Calculated properties

Within r²SCAN, a thin (110)-oriented layer of Ti4MnIr (roughly 8 angstroms thick) (remark: doubtful) is found to have a work function of 4.31 eV. Neutral interstitial hydrogen in CrAl (P4/nmm, tetragonal) (supercell size: 32 atoms) was studied in r²SCAN, where its near-Fermi-level density of states (DOS, window half-width ≈ 0.4 eV) equals 0.456 states/eV per atom. Within PET-MAD-S 1.6 (machine-learned potential), a neutral Ge vacancy (site 5 of 9) in Ge9Si7 (R3m) (48-atom cell, Ge-rich) is found to have an E_f of 2.61 eV. Al5P2AsSb2 (Imm2, orthorhombic) was studied in PET-OMAD-S (machine-learned potential), where its mean atomic volume equals 24.0 Å3/atom. A freestanding sheet of ordered GeSe0.5Te0.5 (Pmc21, orthorhombic) (1L) was studied in DFT-LDA, where its IP equals 4.61 eV. A neutral vacancy on the selenium sublattice in a sheet of PtPdTe3Se (24-atom supercell, referenced to the pure elements) was studied in rVV10 (remark: doubtful), where its E_f equals 0.56 eV. A thin (11-20)-oriented layer of PdTe (roughly 10 angstroms thick) was studied in DFT-LDA, where its work function equals 4.91 eV. Neutral magnesium on the selenium site in MgSe2 (R-3m, rhombohedral) (Se-rich environment, 24 atoms per supercell) was studied in r²SCAN, where its E_f equals 4.13 eV. Within BEEF-vdW, the (001) face of LaPd4Sn2 (P42/mnm, tetragonal) (10.6 Å slab) (remark: doubtful: it includes the strain energy of another functional's geometry) is found to have a surface energy of 1.16 J m⁻². Within r²SCAN, phosphorus-site tellurium in In4PAs2Sb (P1, triclinic) (sublattice concentration 1/4) is found to have an a-axis lattice constant of 4.413 Å, a cell length b of 7.596 Å, a c of 7.670 Å, a doped-site bond distance d_avg, averaged over the 4 nearest neighbours of 2.932 Å and a lattice volume change on a per-atom basis of 3.023 %. Within DFT-LDA, the (11-20) surface of Sc2InS (R-3m) (3.5 Å film) is found to have a calculated energy gap of 0.00 eV. Within GGA-PBEsol, the (110) face of Ta2Co2AlSb (I-42d, tetragonal) (6.1 Å slab) is found to have a work function of 4.38 eV. Within HSE, thallium-site cobalt in Na2YTlBr6 (R3, rhombohedral) (sublattice concentration 1/4) is found to have an a-axis lattice constant of 7.427 Å, a c of 21.18 Å and a lattice volume change on a per-atom basis of -1.886 %. Within AM05, scandium-site zirconium in Mg2ScTaO6 (R3, rhombohedral) (sublattice concentration 1/4) (remark: doubtful: it includes the strain energy of another functional's geometry) is found to have a substitution energy of 1.88 eV. Within vdW-DF, a neutral vacancy on the selenium sublattice (site 2 of 3) in ZnGa2SSe3 (P1, triclinic) (35-atom supercell, referenced to the pure elements) (remark: doubtful: it includes the strain energy of another functional's geometry) is found to have an E_f of 1.99 eV. BaAgF6 (R-3m, rhombohedral) was studied in v2-sregTM, where its near-Fermi-level density of states (DOS, window half-width ≈ 0.2 eV) equals 0.680 states/eV per atom.